Computed values

compound, space group, method, net magnetic moment μ [Bohr magnetons per atom]
W2As3, C2/m, r2SCAN+rVV10, 0.00